{"formula": "SrCuAgGeSSe3", "sg": "#1", "xc": "r2SCAN meta-GGA", "remark": "without LO-TO splitting", "top optical phonon [cm⁻¹]": 371}